We ran DFT (r2SCAN) on NiPtIn4 (No. 123) and found that its reflectance (450 nm) is 57 %, its reflectance (550 nm) is 49 %, its reflectance (633 nm) is 56 % and its reflectance (650 nm) is 58 %.
When Mg2Pd2In (No. 166) is calculated with DFT (r2SCAN), the reflectance (450 nm) is 38 %, the reflectance (550 nm) is 49 %, the reflectance (633 nm) is 70 % and the reflectance (650 nm) is 72 %.
When La2PdPtSi4 (No. 38) is calculated with DFT (r2SCAN), the reflectance (450 nm) is 45 %, the reflectance (550 nm) is 48 %, the reflectance (633 nm) is 52 % and the reflectance (650 nm) is 53 %.
We ran DFT (r2SCAN) on SrAg3Ga (No. 107) and found that its reflectance (450 nm) is 73 %, its reflectance (550 nm) is 72 %, its reflectance (633 nm) is 73 % and its reflectance (650 nm) is 72 %.
We ran DFT (r2SCAN) on Pd6PtBi (No. 123) and found that its reflectance (450 nm) is 59 %, its reflectance (550 nm) is 60 %, its reflectance (633 nm) is 63 % and its reflectance (650 nm) is 64 %.
When YRhSbO (No. 129) is calculated with DFT (r2SCAN), the reflectance (450 nm) is 40 %, the reflectance (550 nm) is 43 %, the reflectance (633 nm) is 41 % and the reflectance (650 nm) is 39 %.
When Hf6NiAs2 (No. 189) is calculated with DFT (r2SCAN), the reflectance (450 nm) is 48 %, the reflectance (550 nm) is 49 %, the reflectance (633 nm) is 58 % and the reflectance (650 nm) is 58 %.
We ran DFT (r2SCAN) on ScIr3 (No. 139) and found that its reflectance (450 nm) is 56 %, its reflectance (550 nm) is 59 %, its reflectance (633 nm) is 64 % and its reflectance (650 nm) is 64 %.
We ran r2SCAN+rVV10 on SrPtSb2 (No. 11) and found that its reflectance (450 nm) is 44 %, its reflectance (550 nm) is 45 %, its reflectance (633 nm) is 48 % and its reflectance (650 nm) is 49 %.
When HfZnGe (No. 129) is calculated with DFT (r2SCAN), the reflectance (450 nm) is 56 %, the reflectance (550 nm) is 50 %, the reflectance (633 nm) is 48 % and the reflectance (650 nm) is 48 %.
When CaAgAl3 (No. 107) is calculated with DFT (r2SCAN), the reflectance (450 nm) is 58 %, the reflectance (550 nm) is 55 %, the reflectance (633 nm) is 58 % and the reflectance (650 nm) is 57 %.
We ran DFT (r2SCAN) on YAlGe (P-6m2) and found that its reflectance (450 nm) is 48 %, its reflectance (550 nm) is 59 %, its reflectance (633 nm) is 62 % and its reflectance (650 nm) is 61 %.
When Ni2ZnAl2 (No. 164) is calculated with DFT (r2SCAN), the reflectance (450 nm) is 42 %, the reflectance (550 nm) is 47 %, the reflectance (633 nm) is 53 % and the reflectance (650 nm) is 55 %.
We ran DFT (r2SCAN) on Ta5Sb4 (No. 87) and found that its reflectance (450 nm) is 45 %, its reflectance (550 nm) is 48 %, its reflectance (633 nm) is 51 % and its reflectance (650 nm) is 52 %.
We ran DFT (r2SCAN) on La3Pt8Ag (No. 160) and found that its reflectance (450 nm) is 52 %, its reflectance (550 nm) is 52 %, its reflectance (633 nm) is 53 % and its reflectance (650 nm) is 54 %.
We ran DFT (r2SCAN) on La6ZnGe (I4/mmm) and found that its reflectance (450 nm) is 63 %, its reflectance (550 nm) is 67 %, its reflectance (633 nm) is 67 % and its reflectance (650 nm) is 67 %.
When A15 Cr3Ge is calculated with DFT (r2SCAN), the reflectance (450 nm) is 55 %, the reflectance (550 nm) is 53 %, the reflectance (633 nm) is 56 % and the reflectance (650 nm) is 57 %.
We ran DFT (r2SCAN) on PdAu2Ga6 (No. 71) and found that its reflectance (450 nm) is 68 %, its reflectance (550 nm) is 55 %, its reflectance (633 nm) is 62 % and its reflectance (650 nm) is 65 %.
We ran DFT (r2SCAN) on Zr2Rh2Ag (P4/mbm) and found that its reflectance (450 nm) is 47 %, its reflectance (550 nm) is 46 %, its reflectance (633 nm) is 49 % and its reflectance (650 nm) is 49 %.
We ran DFT (r2SCAN) on La2IrPdCu (P4/nmm) and found that its reflectance (450 nm) is 53 %, its reflectance (550 nm) is 51 %, its reflectance (633 nm) is 50 % and its reflectance (650 nm) is 50 %.
We ran DFT (r2SCAN) on Ta2IrB2 (Immm) and found that its reflectance (450 nm) is 50 %, its reflectance (550 nm) is 55 %, its reflectance (633 nm) is 57 % and its reflectance (650 nm) is 57 %.
We ran DFT (r2SCAN) on Th2OsInPb (No. 11) and found that its reflectance (450 nm) is 52 %, its reflectance (550 nm) is 55 %, its reflectance (633 nm) is 61 % and its reflectance (650 nm) is 61 %.
We ran DFT (r2SCAN) on YRuIn (P-62m) and found that its reflectance (450 nm) is 55 %, its reflectance (550 nm) is 61 %, its reflectance (633 nm) is 61 % and its reflectance (650 nm) is 61 %.
When Nb14ZnSn (No. 123) is calculated with DFT (r2SCAN), the reflectance (450 nm) is 54 %, the reflectance (550 nm) is 61 %, the reflectance (633 nm) is 65 % and the reflectance (650 nm) is 65 %.
When V2ReSi (Ama2) is calculated with DFT (r2SCAN), the reflectance (450 nm) is 59 %, the reflectance (550 nm) is 59 %, the reflectance (633 nm) is 60 % and the reflectance (650 nm) is 60 %.
When MnCoSi (No. 189) is calculated with DFT (r2SCAN), the reflectance (450 nm) is 59 %, the reflectance (550 nm) is 57 %, the reflectance (633 nm) is 52 % and the reflectance (650 nm) is 52 %.
We ran DFT (r2SCAN) on MnNi5 (No. 189) and found that its reflectance (450 nm) is 55 %, its reflectance (550 nm) is 61 %, its reflectance (633 nm) is 66 % and its reflectance (650 nm) is 66 %.
When Cu12Zn3Ga (No. 123) is calculated with DFT (r2SCAN), the reflectance (450 nm) is 50 %, the reflectance (550 nm) is 67 %, the reflectance (633 nm) is 86 % and the reflectance (650 nm) is 89 %.
We ran DFT (r2SCAN) on UIr2Ge2 (No. 129) and found that its reflectance (450 nm) is 45 %, its reflectance (550 nm) is 48 %, its reflectance (633 nm) is 52 % and its reflectance (650 nm) is 53 %.
We ran DFT (r2SCAN) on ZrAgB (No. 164) and found that its reflectance (450 nm) is 47 %, its reflectance (550 nm) is 50 %, its reflectance (633 nm) is 62 % and its reflectance (650 nm) is 64 %.
We ran DFT (r2SCAN) on ZrRuRhPt (Pmmm) and found that its reflectance (450 nm) is 56 %, its reflectance (550 nm) is 50 %, its reflectance (633 nm) is 55 % and its reflectance (650 nm) is 58 %.
When TiV6Mn2 (No. 12) is calculated with DFT (r2SCAN), the reflectance (450 nm) is 57 %, the reflectance (550 nm) is 61 %, the reflectance (633 nm) is 60 % and the reflectance (650 nm) is 60 %.